Simulation summary

Formula, System, Theory, Remark, Result
"W (110), bare", "reaction [C4H9S]* + SiH2I2 → I* + [C4H9S]SiH2I* at a full inhibitor layer of butanethiol (bound by BuSH → C4H9S* + ½ H2; 6.1 per nm²), less one molecule per cell,, 1.48 nm² cell", optB88-vdW//r2SCAN+rVV10, not checked against measurements; the reference layer relaxed to a lower form; the top may be a constrained point on the way into the layer, transition-state energy referenced to the reactants at infinite separation -0.35 eV
a-HfO2 (6.7 OH/nm²), "reaction HfCl4 → HfCl3* + Cl* at a full inhibitor layer of pinacolborane (bound by HBpin + H* → BC6H12O2* + H2; 3.3 per nm²), less one molecule per cell,, 1.19 nm² cell", optB88-vdW//r2SCAN+rVV10, not checked against measurements; one patch of a glass that a learned potential made, adsorbed-product state energy with respect to the isolated reactants -1.20 eV
pristine TiN(100), "reaction Ru(tmm)(CO)3 → Ru(tmm)(CO)2* + CO* (Ru(tmm)(CO)3 = tricarbonyl(trimethylenemethane)ruthenium) at a full inhibitor layer of acetone (bound by acetone → C3H5O* + ½ H2; 3.4 per nm²), 1.78 nm² cell", r2SCAN+rVV10, "not checked against measurements; from a constrained structure, not a true saddle", "transition-state energy referenced to the reactants at infinite separation 0.91 eV; shift of the transition-state energy by the inhibitor, inhibited less uninhibited surface, each at its best site 1.68 eV"
"Ru (0001), bare", "reaction [C6H4FN]H* + Ru(EtCp)2 → [C6H4FN]Ru(EtCp)* + EtCpH (Ru(EtCp)2 = bis(ethylcyclopentadienyl)ruthenium) at a full inhibitor layer of FC6H4NH2 (bound by FC6H4NH2 → C6H5NF* + ½ H2; 2.5 per nm²), 1.57 nm² cell, gas at 10 Pa", transition-state theory on rev-vdW-DF2//r2SCAN+rVV10, not checked against measurements; with estimated vibrations, "log10 of the site-normalised net rate (s⁻¹) at 150 °C, parallel reactions not considered -22.1; log10 of the site-normalised net rate (s⁻¹) at 250 °C, parallel reactions not considered -18.2; log10 of the site-normalised net rate (s⁻¹) at 350 °C, parallel reactions not considered -15.5"
a-SiO2 (4.1 OH/nm²), "reaction O-[C10H23Si]* + HfCp(NMe2)3 → O-Hf(C5H5)(NMe2)2* + [C10H23Si]NMe2 (HfCp(NMe2)3 = (cyclopentadienyl)tris(dimethylamido)hafnium) at a full inhibitor layer of (dimethylamino)dimethyl(octyl)silane (bound by SiMe2(nOct)(NMe2) + H* → SiC10H23* + C2H7N; 2.8 per nm²), 1.45 nm² cell", HSE06-D3(BJ)//r2SCAN+rVV10, not checked against measurements; a higher saddle may lie on the way; an unconfirmed saddle; one patch of a glass that a learned potential made; the slab has a lower form, transition-state energy referenced to the reactants at infinite separation 2.78 eV; activation energy E_a referenced to the adsorbed state 3.86 eV
"Cu (111), bare", "hydridodimethylaluminium adsorbed on a full inhibitor layer of butanethiol (bound by BuSH → C4H9S* + ½ H2; 6.1 per nm²), 1.48 nm² cell, gas at 10 Pa", transition-state theory on rev-vdW-DF2//r2SCAN+rVV10, not checked against measurements; with estimated vibrations, "log10(equilibrium coverage) of the molecularly adsorbed species at 250 °C, as a fraction of sites and with reactions neglected -9.5"